Computed values

* CeCuGe (P6_3/mmc): PET-OMat-S (machine-learned potential) ΔEf -0.58 eV atom⁻¹
* Al2SeS (R3m), lattice parameters set to Ga2SeS values: r2SCAN+D3(BJ) average distance from each atom to its closest neighbor 2.376 Å, mean distance between the aluminum site and the 4 closest atoms 2.423 Å
* LaCoNiAs2 (I-4m2), uniaxial strain ∥ [001]: -2%: HSE (remark: doubtful) strain-induced change in total energy 1.593 meV/atom, uniaxial stress (+ tensile, − compressive) -1.187 GPa
* Ti6HfAl (P-6m2), (0001) biaxial strain, ε = +1%: GGA-PBEsol frequency of the lowest Γ-point optical mode (negative values denote imaginary frequencies) 93.53 cm-1